First-principles data

SiGe (F-43m) at 6.25% P occupancy of the Ge site (1.5×10²¹ P atoms per cm³), neutral dopants periodically arranged in the ordered alloy, cell fixed to the undoped r2SCAN one, site point group -43m
functional: DFT-r2SCAN
remark: not checked against measurements
mean nearest-neighbour distance of phosphorus: 2.352 Å
deviation of the phosphorus position from the ideal site: 0.00 Å
mean radius R1 of the replaced atom's first coordination shell in the dopant-free host: 2.402 Å

2H-MoS2 (P63/mmc) substitutionally doped with phosphorus to 7.7×10²⁰ cm⁻³ (2.08% of the sulfur sites), bulk layered crystal, periodic array of neutral dopants, at the undoped r2SCAN+rVV10 lattice, site symmetry 3m
functional: r2SCAN+rVV10
remark: not checked against measurements
mean nearest-neighbour distance of phosphorus: 2.425 Å
deviation of the phosphorus position from the ideal site: 0.05 Å
mean radius R1 of the replaced atom's first coordination shell in the dopant-free host: 2.405 Å